{"formula": "CoPt2", "sg": "Cmcm", "case": "(001) surface, 3.8 Å film", "xc": "MEAM (force field)", "γ_surf [J m⁻²]": 2.3}
{"formula": "Ag₂Pd₅Sc", "sg": "I4/mmm", "case": "(100) face, 9.9 Å thick", "xc": "HSE06", "remark": "doubtful: it includes the strain energy of another functional's geometry", "γ_surf [J m⁻²]": 1.4}
{"formula": "MnAuCs₂Br₆", "sg": "I4/mmm", "case": "(100) face, 7.7 Å thick", "xc": "r²SCAN", "γ_surf [J m⁻²]": 0.1}
{"formula": "NiPd₂Te₂", "sg": "Ibam", "case": "(010) face, 11.3 Å thick", "xc": "r²SCAN", "γ_surf [J m⁻²]": 0.2}
{"formula": "Zn₄RuSc₂", "sg": "P4/nmm", "case": "(100) face, 16.7 Å thick", "xc": "PBEsol", "γ_surf [J m⁻²]": 1.7}
{"formula": "cesium hexachloroplumbate(IV)", "sg": "P3̄m1", "case": "(101̄0) face, 6.3 Å thick", "xc": "N12", "γ_surf [J m⁻²]": 0.0}
{"formula": "AlGa₂La₄", "sg": "R3̄m", "case": "(101̄1) face, 13.3 Å thick", "xc": "SevenNet-l3i5 (machine-learned potential)", "γ_surf [J m⁻²]": 0.6}
{"formula": "Ti2Nb2CN3", "sg": "P4mm", "case": "(110) surface, 4.3 Å film", "xc": "PBEsol", "γ_surf [J m⁻²]": 1.5}
{"formula": "RuRhPt2Al4", "sg": "P4mm", "case": "(110) surface, 10.9 Å film", "xc": "PBEsol", "γ_surf [J m⁻²]": 1.7}
{"formula": "SnPb₄Se₅", "sg": "Immm", "case": "(100) face, 4.3 Å thick", "xc": "PET-OMat-S (machine-learned potential)", "γ_surf [J m⁻²]": 0.2}
{"formula": "CuYSrS₃", "sg": "P2₁/m", "case": "(010) face, 3.9 Å thick", "xc": "PBEsol", "γ_surf [J m⁻²]": 0.7}
{"formula": "SnLiRbF₆", "sg": "P312", "case": "(112̄0) face, 10.8 Å thick", "xc": "SOGGA", "remark": "doubtful: it includes the strain energy of another functional's geometry", "γ_surf [J m⁻²]": 0.7}
{"formula": "ZnAuMg₂Ba", "sg": "I4mm", "case": "(100) face, 6.7 Å thick", "xc": "optB88-vdW", "remark": "doubtful: it includes the strain energy of another functional's geometry", "γ_surf [J m⁻²]": 0.8}
{"formula": "Al₂GaInP₄", "sg": "I4̄2m", "case": "(100) face, 8.4 Å thick", "xc": "r2SCAN+rVV10", "γ_surf [J m⁻²]": 1.4}
{"formula": "Ti₃SiC", "sg": "Pnma", "case": "(001) face, 5.9 Å thick", "xc": "r²SCAN", "γ_surf [J m⁻²]": 2.5}
{"formula": "CeCu2Si2", "sg": "I4/mmm", "case": "(100) surface, 8.1 Å film", "xc": "HSE06", "remark": "doubtful: it includes the strain energy of another functional's geometry", "γ_surf [J m⁻²]": 1.8}